Simulation summary

Formula	Case	Functional	Remark	Ru-H distance at the transition state (a bond that the reaction forms) [Å]	Ru-N distance at the transition state (a bond that the reaction breaks) [Å]	Lower bound on the transition state's imaginary frequency [cm-1]	Zero-point correction to the transition-state energy (relative to the separated reactants) [eV]
AlN(0001), with NH2 on three in four of the top Al atoms and NH3 on the rest, carrying the product of Ru(tmm)(CO)3 → Ru(tmm)(CO)2* + CO	reaction Ru(tmm)(CO)2* + H2 → Ru(tmm)(CO)2(H2) (which leaves the surface), 1.00 nm² cell	r2SCAN+rVV10	the polar slab has an unscreened field; the precursor's own reaction is doubtful	2.44	3.59	68	0.04